DFT results

Formula & Space group & Functional & Density of states within about 0.2 eV of the Fermi level [states/eV per atom] \\
\hline
InAu2SnBi & C2/m & LDA (VWN) & 0.411 \\